Computed values

When LaMn2GeN (Cmcm) is calculated with r²SCAN, the volume is 17 Å3/atom.
We ran r²SCAN on TaFeP (Pnma) and found that its B0 is 285 GPa.
When ordered CdTe0.75Se0.25 (Pmn2_1, no. 31) is calculated with r²SCAN+rVV10, the formation energy is -0.6 eV atom⁻¹.
When LiCu2PS4 (I-42m) is calculated with r²SCAN, the volume is 18 Å3/atom.
When alpha-Fe2SiO4 is calculated with r²SCAN+U, the magnetic moment is 0.0 μ_B/atom.
When K2PtTe2 (Immm, no. 71) is calculated with HSE06+D3, the calculated minimum direct energy gap is 2.26 eV, the calculated SOC-corrected band gap is 1.34 eV, the ρ_calc is 5.86 g/cm³ and the E_compound − E_competing phases is -49 meV atom⁻¹.
We ran r²SCAN on brownmillerite Sr2In2O5 (Ima2) and found that its optical dielectric constant calculated with r2SCAN is 3.86.
We ran r²SCAN+rVV10 on ZrAsTe (Immm, no. 71) and found that its modulus of elasticity in shear is 65.8 GPa and its Young's modulus E is 158 GPa.
We ran r²SCAN+rVV10 on kaolinite (Al2Si2O5(OH)4) and found that its magnetic moment is 0.0 μ_B/atom.
We ran r²SCAN on VCo2Pt (R-3m, no. 166) and found that its volume is 12 Å3/atom.
We ran r²SCAN+rVV10 on Ag2ZnSiTe4 (I-4, no. 82) and found that its formation energy is -0.2 eV atom⁻¹.
When Sr4BiAsO (I4mm, no. 107) is calculated with the RPA on the volume (on r²SCAN's orbitals), the RPA equilibrium volume is 29.28 Å3/atom.
When FeCo3Ge (R-3m, no. 166) is calculated with r²SCAN, the maximum local magnetic moment is 3.06 μ_B, the Js is 1.49 T, the magnitude of the spin polarization at the Fermi level is 4 % and the magnetic energy difference ΔE = E_other − EFM (lowest-energy other order) is 92 meV per magnetic atom.
We ran PBEsol+DMFT at 600 K with a fixed double counting, paramagnetic on ZrNiZn4 (Pmma, no. 51) and found that its Eg (DMFT, paramagnetic) is 0.0 eV, its mass enhancement m*/m from DFT+DMFT is 1.10, its DMFT Sommerfeld coefficient per mole of formula units is 7.1 mJ/(mol K²), its largest DMFT instantaneous on-site magnetic moment (z component) is 0.93 μ_B and its largest long-lived local moment along one axis in paramagnetic DMFT is 0.00 μ_B.
We ran r²SCAN on the (102) surface of LiSrAs (Pnma) and found that its specific surface energy is 0.8 J/m2.
We ran r²SCAN on a (20-21)-oriented surface of Cu6ZnSi (P-6m2, no. 187) and found that its specific surface energy is 1.5 J/m2.